crystal; symmetry; case; theory; remark; result
YSc2In3N6; P3m1; neutral In vacancy (site 1 of 3), 36-atom cell; DFT-PBE; doubtful: the moment doesn't fit the electron count, so bands are partly filled on this k-mesh; "net spin moment of the cell 1.111 μB; largest spin moment on one atom 0.298 μB"
SnSiO4; Cmmm; (010) surface, 9.7 Å film; DFT-PBEsol; -; ionization potential 7.02 eV
ScInN2; P4/mmm; neutral N-on-In antisite, 32-atom cell, from the pure elements; DFT-PBEsol; -; formation energy 4.12 eV
GeSiW; I4mm, no. 107; point defect As_{Si}, sublattice concentration 1/9; DFT-PBEsol; -; "lattice constant a 3.260 Å; lattice constant c 8.047 Å; mean distance from the doped site to its 10 nearest neighbours 2.691 Å; change in volume per atom 0.912 %"
FeGaCl6; R3; -; rev-vdW-DF2; doubtful: the run may have ended in a false, metastable or unconverged electronic or spin state; magnetic moment 0.12 μB/atom
fluorite-type cobalt disilicide; -; point defect Bi_{Si}, sublattice concentration 1/16; DFT-r2SCAN; -; density of states within about 0.4 eV of the Fermi level 0.298 states/eV per atom
GeSi2Sn; P-6m2, no. 187; neutral point defect V_{Si} (next to 4 Si), supercell of 32 atoms; DFT-PBEsol; -; "mean outward shift of the defect site's first shell of neighbours -0.200 Å; largest shift of a host atom 0.589 Å"
CNNaO(11-20) surface; R3m, no. 160; 8.6 Å thick; DFT-PBE; -; ionization potential 6.07 eV
CGeSi2; P-4m2, no. 115; -; PW91; doubtful: it includes the strain energy of another functional's geometry; energy of mixing from SiGe and SiC in the F-43m structure 430.6 meV/atom
Br2H8N4Zn; C2/m, no. 12; point defect Si_{N}, sublattice concentration 1/8; DFT-r2SCAN; -; "net spin moment of the cell 1 μB; largest spin moment on one atom 0.228 μB"
HfI2N2Zr; R3m, no. 160; free-standing 2D crystal, 1 ML; DFT (LDA); -; calculated smallest direct gap 1.808 eV
AlAs2Ga3P2(010) surface; Cm, no. 8; 5.9 Å thick; DFT-PBEsol; -; surface energy 0.86 J/m2
α-Si3N4; P31c; neutral N vacancy (site 4 of 4), 28-atom cell, N-rich; PET-OMat-S (machine-learned potential); -; formation energy 4.87 eV
delafossite CuRhO2; R-3m; Pb substituting for Rh, 1 in 7; DFT (LDA); doubtful; "net spin moment of the cell 0.373 μB; largest spin moment on one atom 0.027 μB"
MnZn4Se5; R3m; (11-20) surface, 4.1 Å film; DFT-r2SCAN; -; calculated band gap 2.04 eV
Ca2VN3 (calcium vanadium nitride); C2/c, no. 15; (001)-oriented surface, 11.5 Å thick; DFT-PBE; -; ionization potential 4.51 eV